Computed values

Formula	Symmetry	Case	Functional	Remark	Result
the product complex of the gas-phase reaction Si(CH3)3(N(CH3)2) + Si(OH)3(Si(OH)3) → Si(CH3)3(Si(OH)3) + Si(OH)3(N(CH3)2)	-	singlet; second reactant: a molecular model of an oxygen vacancy, which is an Si-Si bond; surface modeled: silica	PBE0-D3(BJ)//ωB97X-D3(BJ)	not checked against measurements	enthalpy relative to the separated reactants at 298 K -77.3 kJ mol⁻¹
Heusler ScAg2In	-	r2SCAN-relaxed structure	r2SCAN + Boltzmann transport with a constant mean free path	this method missed its lab check; the mean Hall coefficient's sign depends on the scattering that is assumed; the bands' parts of the mean Hall coefficient nearly cancel, so unequal scattering could change even its sign	ordinary Hall effect (OHE) coefficient at 295 K (weak field, negative for electrons) 0.986 ×10⁻¹⁰ m³/C
N-for-O substitution at the (010)-plane 180° ferroelectric domain wall in o-phase (Pca2_1) HfO2	-	with the tetragonal pattern kept and the polar layers in register, at -1% biaxial strain across the polar axis, charge -1, defect at (0.25, 0.25, 0.25) of the non-polar parent's cell, 4-fold O site, one defect per 53 Å² of wall, wall moving with oxygen staying in its cation tetrahedron	PBEsol on r2SCAN+rVV10 geometries	not checked against measurements; uncorrected for its images' field, which can attract the wall	barrier to the wall stepping through the defect in the more favourable direction 0.187 eV; activation energy for the domain wall to step through the defect (harder direction) 0.417 eV; maximum cumulative energy rise as the domain wall passes the defect, easier direction 0.422 eV; largest overall uphill energy for the domain wall to get past the defect, harder of the two directions 0.428 eV
H_Se point defect in suspended monolayer 1T-SnSe2	-	-	r2SCAN+rVV10 + SOC	a shallow level, mostly set by the cell's size; depends on the cell's size; such values missed their lab check	trap level E_t − E_v (+/0) 0.76 eV; donor ionization energy (+/0) 0.32 eV; absolute (+1/0) transition level (vacuum level = 0) -5.54 eV
SiI2* → SiI* + I* step on the Si-terminated IrSi(011) slab (axes b < a < c)	-	-	RPBE//rev-vdW-DF2	-	reaction barrier measured from the adsorbed reactant 0.20 eV; apparent activation energy relative to the gas-phase reactant -2.16 eV
α-quartz germanium(IV) oxide	P3121	F_O, charge 0, spin 1/2, about C1 symmetry, nucleus: O with 2 Ge at 1.74 to 1.78 Å, 1.78 Å from the atom with the most spin	DFT-HSE06	this charge is never the stable one	isotropic hyperfine parameter a for ¹⁷O -58.5 MHz; A_dip(¹⁷O) (A∥ = A_iso + 2A_dip) -19.7 MHz; eQV_zz/h at the ¹⁷O nucleus -7.01 MHz; EFG asymmetry parameter η 0.74; Voronoi atomic spin population ρ 0.113 electrons; atomic s spin population ρ_s (PAW sphere) 0.007 electrons
gas-phase reaction PH2(NEtMe) → PH + HNEtMe	-	-	transition-state theory on CCSD(T)//PBE0-D3(BJ)	not checked against measurements; the products need a change of spin	log10 of the high-pressure-limit rate constant in s⁻¹ at 200 °C -10.6; log10 of the high-pressure-limit rate constant in s⁻¹ at 300 °C -6.4; log10 of the high-pressure-limit rate constant in s⁻¹ at 400 °C -3.5
Mo4 on θ-TaN(0001) terminated by a full NH layer in place of the next N	-	lowest-lying isomer found, unreacted with the support	RPBE	the same calculation in r2SCAN+rVV10 missed its lab check; rests on an intact structure that is metastable against reacting with the surface; an idealized termination	energy gain per atom on clustering of isolated adatoms (positive if clustering is favourable) 1.00 eV; ΔE for detaching one adatom to infinite separation on the surface 1.39 eV; formation energy per atom with respect to bulk metal 2.51 eV; average binding energy per atom of the supported cluster, free-atom reference (positive = bound) 3.14 eV; energy to split into supported clusters of 2 and 2 atoms 1.97 eV